Calculated properties

## zircon-type BTaO4
DFT-r2SCAN results
theoretical smallest direct gap: 4.045 eV

## Li1 P3 Si2 [Imm2], under +0.75% shear between [001] and [100]
SCAN+rVV10 results
theoretical smallest direct gap: 0.319 eV

## Cd1 Na1 O4 P1 [I-4]
DFT-r2SCAN results
theoretical smallest direct gap: 4.247 eV

## K2ScSbTe3S [Pm], -1.2% uniaxial strain along [001]
HSEsol results
theoretical smallest direct gap: 1.978 eV

## Ga2 S3 Sb2 Se2 Te1 [P1], lattice fixed to that of Ga2Al2TeS3Se2
DFT-r2SCAN results
theoretical smallest direct gap: 0.711 eV

## C2 Cs1 O2 [C2/m], uniaxial strain ∥ [010]: +2.4%
DFT-PBEsol results
theoretical smallest direct gap: 2.768 eV

## Ag1 Ge1 In1 Se4 [I-4], uniaxial strain ∥ [001]: +1%
DFT-PBEsol results
theoretical smallest direct gap: 0.754 eV

## BaScLiSSe2 [Cmcm], +2% biaxial strain in the (100) plane
DFT-HSE06 results
theoretical smallest direct gap: 2.427 eV
energy relative to the unstrained cell: 6.052 meV/atom
mean in-plane stress, positive in tension: 2.015 GPa

## Al2 Ba1 Se2 Te2 [Cccm]
DD-r2SCANH+SOC results
theoretical smallest direct gap: 3.948 eV

## orthorhombic Bi2SiO5 [Cmc2_1], under +1.2% shear between [001] and [010]
DFT (LDA) results
theoretical smallest direct gap: 2.702 eV

## Br6 Li1 Rb2 Y1 [Fm-3m], lattice fixed to that of Rb2LiYCl6
DFT-r2SCAN results
theoretical smallest direct gap: 4.436 eV

## Mg2 Si1 [Fm-3m]
r2SCANh results
theoretical smallest direct gap: 2.941 eV
measured: smallest direct gap = 2.17 eV

## Cu2CdIn2Se5 [Cm]
DFT-HSE06 results
theoretical smallest direct gap: 0.626 eV

## SrCa2Bi2 [P-3m1]
N12-SX results
theoretical smallest direct gap: 1.295 eV

## CuCNSe [R3m], on the lattice of CuCNS
DFT-HSE06 results
theoretical smallest direct gap: 3.314 eV

## Cd1 Se3 Sr2 [Immm]
evGW0@r2SCAN results
theoretical smallest direct gap: 2.718 eV

## Cd1 Hf1 N2 [R-3m], ε_biax = +1.6% in the (0001) plane, all other strains zero
HSE12 results
theoretical smallest direct gap: 3.555 eV
energy relative to the unstrained cell: 10.41 meV/atom
mean in-plane stress, positive in tension: 8.297 GPa

## Hg2Zn3Se4Te [R3m], at 8 GPa
r2SCANh results
theoretical smallest direct gap: 0.823 eV

## Cs2 Hf2 Hg3 S8 [P-1]
HSE12s results
theoretical smallest direct gap: 3.136 eV

## Ag2 Ge1 S3 Se1 Zn1 [Cm]
HSE12s results
theoretical smallest direct gap: 1.572 eV

## Ba2 N4 Ti1 Zr1 [I-4]
DFT-HSE06 results
theoretical smallest direct gap: 3.136 eV

## As1 Na2 P1 Rb4 [P-6m2], lattice fixed to that of K4Na2PAs
r2SCANh results
theoretical smallest direct gap: 1.240 eV

## F4 Hf1 [Fdd2]
DFT-PBEsol results
theoretical smallest direct gap: 6.927 eV

## K3 O8 V2 Y1 [P-3m1]
DFT-HSE06 results
theoretical smallest direct gap: 5.211 eV

## As2 Cd1 Li2 Mg1 [P-4m2]
MN15-L results
theoretical smallest direct gap: 1.458 eV

## ordered Si0.5Ge0.5 [Pmma], (010)-plane biaxial strain: +1.5%
revM11 results
theoretical smallest direct gap: 4.885 eV

## Cu2 Ga1 In1 O4 [Pnnm]
B1WC results
theoretical smallest direct gap: 1.994 eV

## ordered Mg0.75Zn0.25O [R-3m]
DFT-HSE06 results
theoretical smallest direct gap: 5.225 eV

## Al1 Cs1 H1 Sb1 [R3m], lattice fixed to that of RbAlSbH
B1WC results
theoretical smallest direct gap: 2.799 eV

## I4 In1 K2 Na1 [P2/m]
TPSSh results
theoretical smallest direct gap: 3.575 eV

## ferroelectric LiNbO3 [R3c], (11-20)-plane biaxial strain: +0.5%
DD-r2SCANH results
theoretical smallest direct gap: 5.854 eV
measured: unstrained LiNbO3 (R3c): smallest direct gap = 3.8 eV (single crystal, optical absorption)

## LiMgTlF4 [I4mm]
DFT-HSE06 results
theoretical smallest direct gap: 4.792 eV